When the reaction [C2H2N3]* + Ru(EtCp)2 → EtCp* + [C2H2N3]Ru(EtCp) (Ru(EtCp)2 = bis(ethylcyclopentadienyl)ruthenium) at a full inhibitor layer of 1,2,4-triazole (bound by triazole + NH2* → C2H2N3* + NH3; 3.4 per nm²), less one molecule per cell, on amorphous Si3N4 with 4.3×10¹⁴ cm⁻² NH2 and 4.3×10¹⁴ cm⁻² NH (1.16 nm² cell, gas at 10 Pa) is calculated with transition-state theory on optB88-vdW//r2SCAN+rVV10 (remark: not checked against measurements; from a constrained structure, not a true saddle; its edge-sharing tetrahedra may be unusually reactive; one patch of a glass that a learned potential made; the final products' energy is unknown; the slab has a lower form; with estimated vibrations), the log₁₀ of the net reaction rate per surface site (s⁻¹) at 150 °C, side reactions ignored is -50.7, the log₁₀ of the net reaction rate per surface site (s⁻¹) at 250 °C, side reactions ignored is -40.5 and the log₁₀ of the net reaction rate per surface site (s⁻¹) at 350 °C, side reactions ignored is -34.2.
We ran transition-state theory on r2SCAN+rVV10 on the reaction OH* + Si(nBu)(OH)3 → C4H11O3Si* + H2O (Si(nBu)(OH)3 = butyltrihydroxysilane) on amorphous Al2O3 with 7.2 OH per 100 Å² of surface (1.11 nm² cell, gas at 10 Pa) (remark: this method missed its lab check on sticking probabilities; one patch of a glass that a learned potential made; the slab has a lower form; with estimated vibrations) and found that its log₁₀ of the net reaction rate per surface site (s⁻¹) at 150 °C, side reactions ignored is -0.2, its log₁₀ of the net reaction rate per surface site (s⁻¹) at 250 °C, side reactions ignored is 3.0, its log₁₀ of the net reaction rate per surface site (s⁻¹) at 350 °C, side reactions ignored is 3.9 and its log₁₀ of the net reaction rate per surface site (s⁻¹) at 450 °C, side reactions ignored is 3.5.
We ran transition-state theory on rev-vdW-DF2//r2SCAN+rVV10 on the reaction Ru(PhEt)(Et-chd) → Ru(PhEt)* + Et-chd (Ru(PhEt)(Et-chd) = (1-ethyl-1,4-cyclohexadiene)(ethylbenzene)ruthenium) at a full inhibitor layer of butylphosphonic acid (bound by BuPO3H2 + OH* → PC4H10O3* + H2O; 0.7 per nm²) on SiOCH model surface of methylated a-SiO2 (2.8 Si-CH3/nm², 1.4 OH/nm²) (1.45 nm² cell, gas at 10 Pa) (remark: not checked against measurements; no saddle was found; one patch of a glass that a learned potential made; the products lie above the transition state; the slab may have a lower form; with estimated vibrations) and found that its log₁₀ of the net reaction rate per surface site (s⁻¹) at 150 °C, side reactions ignored is -39.5, its log₁₀ of the net reaction rate per surface site (s⁻¹) at 250 °C, side reactions ignored is -31.9 and its log₁₀ of the net reaction rate per surface site (s⁻¹) at 350 °C, side reactions ignored is -26.8.
We ran transition-state theory on rev-vdW-DF2//r2SCAN+rVV10 on the reaction [C2F3O2]* + Ru(EtCp)2 → EtCp* + [C2F3O2]Ru(EtCp)* (Ru(EtCp)2 = bis(ethylcyclopentadienyl)ruthenium) at a full inhibitor layer of CF3COOH (bound by CF3COOH → C2O2F3* + ½ H2; 6.3 per nm²), less one molecule per cell, on bare Ru(0001) (1.57 nm² cell, gas at 10 Pa) (remark: not checked against measurements; from a constrained structure, not a true saddle; the final products' energy is unknown; with estimated vibrations) and found that its log₁₀ of the net reaction rate per surface site (s⁻¹) at 150 °C, side reactions ignored is -61.1, its log₁₀ of the net reaction rate per surface site (s⁻¹) at 250 °C, side reactions ignored is -49.7 and its log₁₀ of the net reaction rate per surface site (s⁻¹) at 350 °C, side reactions ignored is -42.0.
We ran transition-state theory on optB88-vdW//r2SCAN+rVV10 on the reaction O-H* + ZrCp(NMe2)3 → O-Zr(C5H5)(NMe2)2* + HNMe2 (ZrCp(NMe2)3 = (cyclopentadienyl)tris(dimethylamido)zirconium) on amorphous HfO2 with 6.7 OH per 100 Å² of surface (1.19 nm² cell, gas at 10 Pa) (remark: r2SCAN+rVV10 missed its lab check on sticking probabilities; an upper limit; includes a rearrangement of the surface; no saddle was found; one patch of a glass that a learned potential made) and found that its log₁₀ of the net reaction rate per surface site (s⁻¹) at 150 °C, side reactions ignored is 4.2, its log₁₀ of the net reaction rate per surface site (s⁻¹) at 250 °C, side reactions ignored is 4.1, its log₁₀ of the net reaction rate per surface site (s⁻¹) at 350 °C, side reactions ignored is 4.1 and its log₁₀ of the net reaction rate per surface site (s⁻¹) at 450 °C, side reactions ignored is 4.0.
When the reaction MoCl5 → MoCl4* + Cl* at a full inhibitor layer of acetylacetone (enol) (bound by Hacac → C5H7O2* + ½ H2; 2.7 per nm²), less one molecule per cell, on bare W(110) (1.48 nm² cell, gas at 10 Pa) is calculated with transition-state theory on rev-vdW-DF2//r2SCAN+rVV10 (remark: not checked against measurements; from a constrained structure, not a true saddle; its electronic state is in doubt; other bonds change too; the product can fall back, so it assumes a further step that takes 1 s; with estimated vibrations), the log₁₀ of the net reaction rate per surface site (s⁻¹) at 250 °C, side reactions ignored is -0.4, the log₁₀ of the net reaction rate per surface site (s⁻¹) at 400 °C, side reactions ignored is -0.1 and the log₁₀ of the net reaction rate per surface site (s⁻¹) at 550 °C, side reactions ignored is 0.1.
We ran transition-state theory on rev-vdW-DF2//r2SCAN+rVV10 on the reaction Ru(C6H6)(chd) → Ru(chd)* + C6H6* (Ru(C6H6)(chd) = (benzene)(1,3-cyclohexadiene)ruthenium) at a full inhibitor layer of aniline (bound by aniline → C6H6N* + ½ H2; 4.5 per nm²), less one molecule per cell, on clean TiN (100) facet (1.78 nm² cell, gas at 10 Pa) (remark: not checked against measurements; a by-product's leaving isn't counted; from a constrained structure, not a true saddle; its electronic state is in doubt; with estimated vibrations) and found that its log₁₀ of the net reaction rate per surface site (s⁻¹) at 150 °C, side reactions ignored is -33.6, its log₁₀ of the net reaction rate per surface site (s⁻¹) at 250 °C, side reactions ignored is -27.4 and its log₁₀ of the net reaction rate per surface site (s⁻¹) at 350 °C, side reactions ignored is -23.1.
We ran transition-state theory on r2SCAN+rVV10 on the reaction Mo(PhEt)2 → C16H19Mo* + H* (by C-H scission; Mo(PhEt)2 = bis(ethylbenzene)molybdenum) at a full inhibitor layer of aniline (bound by aniline → C6H6N* + ½ H2; 2.6 per nm²) on bare Mo(110) (1.54 nm² cell, gas at 10 Pa) (remark: not checked against measurements; a by-product's leaving isn't counted; a spectator ligand has slipped on or left its metal; a structure isn't fully relaxed; an unconfirmed saddle; other bonds change too; the inhibitors move aside, over an unknown barrier; with estimated vibrations) and found that its log₁₀ of the net reaction rate per surface site (s⁻¹) at 150 °C, side reactions ignored is -21.2, its log₁₀ of the net reaction rate per surface site (s⁻¹) at 250 °C, side reactions ignored is -17.6 and its log₁₀ of the net reaction rate per surface site (s⁻¹) at 350 °C, side reactions ignored is -15.1.
We ran transition-state theory on r2SCAN+rVV10 on the reaction MoOCl4 → MoOCl3* + Cl* on bare Cu(100) (1.01 nm² cell, gas at 10 Pa) (remark: this method missed its lab check on sticking probabilities; a structure isn't fully relaxed; an upper limit; no saddle was found) and found that its log₁₀ of the net reaction rate per surface site (s⁻¹) at 150 °C, side reactions ignored is 4.2, its log₁₀ of the net reaction rate per surface site (s⁻¹) at 250 °C, side reactions ignored is 4.2, its log₁₀ of the net reaction rate per surface site (s⁻¹) at 350 °C, side reactions ignored is 4.1 and its log₁₀ of the net reaction rate per surface site (s⁻¹) at 450 °C, side reactions ignored is 4.1.